amorphous form of InGaZnO4, O atom (bonded to 1 In, 1 Ga and 1 Zn; 3.35 Å from the defect) at an O vacancy (charge 0; the missing O was bonded to 2 In and 2 Zn; nearest metals In at 1.4 Å, Zn at 1.8 Å, In at 2.4 Å, Zn at 2.8 Å and In at 3.8 Å); DFT-r2SCAN (remark: not checked against measurements; a learned potential made the glass; with the core hole its sign may differ); O 1s BE shift (initial state only) vs. mean O BE of the defect-free film -0.69 eV; initial-state O 1s core-level binding energy shift relative to the same atom in the defect-free structure 0.04 eV